crystal & symmetry & case & functional & remark & substitution energy E$_{sub}$ [eV] \\
\hline
delafossite silver indium oxide & R$\bar{3}$m, #166 & antimony at the indium position (SbIn), 1 in 7 & DFT-r2SCAN & doubtful & 2.0 \\
GaInCu$_{2}$Se$_{4}$ & I$\bar{4}$2m, #121 & germanium at the gallium position (GeGa), 1 in 4 & DFT-r2SCAN & - & 1.7 \\
Ni$_{4}$TiP$_{2}$ & P4$_{2}$/mnm, #136 & arsenic at the phosphorus position (AsP), 1 in 8 & DFT-r2SCAN & - & 1.1 \\
USbTe & P4/nmm, #129 & hafnium at the uranium position (HfU), 1 in 8 & DFT (LDA) & doubtful: it includes the strain energy of another functional's geometry & -0.3 \\
Ni$_{4}$Pt$_{3}$Co$_{2}$Fe$_{3}$ & Pmm2, #25 & palladium at the nickel position (PdNi) (next to 4 Fe, 2 Ni and 6 Pt), 1 in 16 & DFT-r2SCAN & - & 0.2 \\
Zn$_{7}$S$_{4}$Se$_{3}$ & R3, #146 & bromine at the selenium position (BrSe), 1 in 6 & DFT-r2SCAN & - & 2.0 \\
SnSi$_{3}$Ge$_{4}$ & Fmm2, #42 & bismuth at the tin position (BiSn), 1 in 4 & r2SCAN+SOC & - & 1.2 \\
SnSi$_{5}$C$_{3}$Ge$_{3}$ & Pmm2, #25 & arsenic at the carbon position (AsC) (site 1 of 3), 1 in 12 & vdW-DF-C09 & doubtful: it includes the strain energy of another functional's geometry & -0.6 \\
AlIr$_{2}$NbCa & I$\bar{4}$m2, #119 & tin at the aluminum position (SnAl), 1 in 5 & OFR2 & doubtful: it includes the strain energy of another functional's geometry & 1.0 \\
Sn$_{5}$Ge$_{5}$Si$_{2}$ & Pm, #6 & indium at the germanium position (InGe) (next to 1 Ge and 3 Sn), 1 in 10 & revTPSS & doubtful: it includes the strain energy of another functional's geometry & 0.7 \\
GaZr$_{2}$Sb$_{3}$ & P$\bar{4}$m2, #115 & lead at the gallium position (PbGa), 1 in 4 & rVV10 & - & 1.1 \\
ScCu5Ga7 & Cm & Zn substituting for Ga (next to 4 Cu, 9 Ga and 1 Sc), 1 in 14 & r2SCAN+SOC & doubtful: it includes the strain energy of another functional's geometry & -0.1 \\
TaNb2Mo3 & Cmmm & Hf substituting for Mo (next to 4 Mo and 4 Nb), 1 in 12 & SevenNet-l3i5 (machine-learned potential) & - & 0.3 \\
6H-ZnS & P63mc & Te substituting for Zn (site 2 of 3), 1 in 24 & MS-PBEl & doubtful: it includes the strain energy of another functional's geometry & 3.9 \\
NiIrNbMg & F$\bar{4}$3m, #216 & cobalt at the iridium position (CoIr), 1 in 8 & AM05 & doubtful: it includes the strain energy of another functional's geometry & 1.0 \\
SnCdCu$_{2}$S$_{2}$Se$_{2}$ & C2, #5 & gallium at the tin position (GaSn), 1 in 4 & MS1 & doubtful: it includes the strain energy of another functional's geometry & -0.6 \\
Ga4AlP2As3 & Imm2 & Ge substituting for As (site 2 of 3), 1 in 15 & r2SCAN+SOC & doubtful: it includes the strain energy of another functional's geometry & 1.9 \\
In$_{3}$NAsSb & Imm2, #44 & aluminum at the indium position (AlIn) (site 1 of 3), 1 in 15 & AM05 & doubtful: it includes the strain energy of another functional's geometry & -0.9 \\
AgLaMg$_{2}$ & F$\bar{4}$3m, #216 & gold at the magnesium position (AuMg) (next to 4 Ag and 4 Mg), 1 in 16 & DFT-PBEsol & - & -0.3 \\
ZnPtBa & P6$_{3}$/mmc, #194 & cadmium at the zinc position (CdZn), 1 in 12 & SevenNet-0 (machine-learned potential) & - & 0.2 \\
Hg$_{3}$Cd$_{4}$Te$_{7}$ & R3m, #160 & manganese at the cadmium position (MnCd) (site 3 of 4), 1 in 12 & DFT-r2SCAN & - & -0.1 \\
Ti$_{8}$C$_{5}$ & R$\bar{3}$m, #166 & tin at the titanium position (SnTi) (3-fold site), 1 in 16 & r2SCAN+SOC & - & 2.3 \\
Ga4As3Sb & I-42m & Pb substituting for Ga, 1 in 20 & DFT-r2SCAN & - & 1.7 \\
IrYO$_{5}$ & C2/c, #15 & fluorine at the oxygen position (FO) (site 1 of 3), 1 in 20 & DFT-r2SCAN & - & -1.8 \\